First-principles data

| Formula | Space group | Functional | Energy of mixing from NbP2 and TaP2 in the C2/m structure [meV/atom] |
|---|---|---|---|
| TaNb3P8 | P1 | r2SCAN | -0.398 |